DFT results

We ran r2SCAN meta-GGA on intermetallic LaPtGa₃ (space group I4̄m2, No. 119) and found that its mean Bader charge on lanthanum atoms is 1.53 e, its mean Bader charge on platinum atoms is -1.29 e and its mean Bader charge on gallium atoms is -0.08 e.

We ran r2SCAN meta-GGA on V₆NiAs (vanadium nickel arsenide) (space group Pm3̄, No. 200) and found that its V 3d PDOS per atom integrated over occupied states is 4.0, its centroid of the occupied V 3d PDOS (E_F = 0) is -1.72 eV, its Ni 3d PDOS per atom integrated over occupied states is 8.7, its centroid of the occupied Ni 3d PDOS (E_F = 0) is -2.66 eV, its As 4s PDOS per atom integrated over occupied states is 1.5 and its centroid of the occupied As 4s PDOS (E_F = 0) is -12.76 eV.

When intermetallic CaLaPt₄ (space group F4̄3m, No. 216) is calculated with r2SCAN meta-GGA, the reflectivity at 450 nm is 48 %, the reflectivity at 550 nm is 59 %, the reflectivity at 633 nm is 57 % and the reflectivity at 650 nm is 56 %.

We ran r2SCAN+rVV10 on C₉H₁₉ClN₂O₂S₂Si (space group Pc, No. 7) and found that its m_h* (∥ c) is 2.0 m0 and its b-axis hole mass m_h,b is 11 m0.

We ran r2SCAN meta-GGA on Zr3Bi (space group P4/mmm) and found that its ε_2^inter(3 eV) is 14 and its ε_2^inter(5 eV) is 14.

We ran r2SCAN meta-GGA on Ti₅Ge₂As₂ (space group Cmce, No. 64) and found that its ρλ product along the least favorable axis is 44.6 ×10⁻¹⁶ Ω m².

We ran r2SCAN meta-GGA on intermetallic YRh₂In₂ (space group P2₁/m, No. 11) and found that its width of the hyperbolic frequency range is 0.00 eV and its absorptive part ε_2 of the interband dielectric function averaged from 800 to 2500 nm is 33.

We ran r2SCAN meta-GGA on intermetallic La₂Y₃Mg₂ (space group Cmmm, No. 65) and found that its formation energy is -0.01 eV/atom.

When Bi₂CuO₄ (bismuth copper oxide) (space group I4cm, No. 108) is calculated with r2SCAN shifted to the HSE06 gap, the long-wavelength limit of the optical refractive index n_∞ is 2.31, the electronic dielectric constant is 5.33, the refractive index at 589 nm is 2.43, the Δn(λ → ∞) is 0.149, the Δn at 589 nm is 0.238 and the Abbe value is 12.

When BaNiPaSe4 (space group P21/m) is calculated with r2SCAN+rVV10, the electronic density of states N(E_F) with SO coupling is 0.29 per eV per atom.

We ran r2SCAN+rVV10 shifted to the HSE06 gap on Cs₃CeAc₃S₈ (cesium cerium actinium sulfide) (space group R3̄m, No. 166) and found that its n_⊥c (λ = 589 nm) is 2.23 and its index of refraction along c at a wavelength of 589 nm is 2.05.

We ran r2SCAN meta-GGA on intermetallic La₃InSn₆ (space group Cmmm, No. 65) and found that its lightness (L*) is 81, its colour parameter a* is 2, its b* is 1 and its C*_ab is 2.

When intermetallic ZrV₆Sn₆ (space group P6/mmm, No. 191) is calculated with r2SCAN meta-GGA, the magnetic moment is 0.06 μ_B/atom.

When V₃As₂ (vanadium arsenide) (space group C2/m, No. 12) is calculated with r2SCAN meta-GGA, the formation energy is -0.61 eV/atom.

When intermetallic Sr₃In₃Al₂ (space group Cmcm, No. 63) is calculated with r2SCAN meta-GGA, the In 5s PDOS per atom integrated over occupied states is 1.3, the centroid of the occupied In 5s PDOS (E_F = 0) is -5.54 eV, the In 5p PDOS per atom integrated over occupied states is 2.7, the centroid of the occupied In 5p PDOS (E_F = 0) is -1.91 eV, the Al 3p PDOS per atom integrated over occupied states is 2.5 and the centroid of the occupied Al 3p PDOS (E_F = 0) is -2.34 eV.

When MoCl5 (space group P-1) is calculated with r2SCAN+U+rVV10, the nearest-neighbour Mo–Cl distance is 2.27 Å.